Calculated properties

Crystal & Space group & Functional & Result \\
\hline
Sc₄O₄(OH)₃F & Pm & r2SCAN & theoretical density 2.86 g/cm^3; energy relative to competing phases 31 meV atom⁻¹; cohesive energy per atom 5.96 eV atom⁻¹ \\
LiFe₂Rh₂P₁₂ & C2/m & r2SCAN & theoretical density 4.72 g/cm^3; energy relative to competing phases 12 meV atom⁻¹; cohesive energy per atom 4.21 eV atom⁻¹; electronic density of states at the Fermi level N(EF) 0.20 per eV per atom \\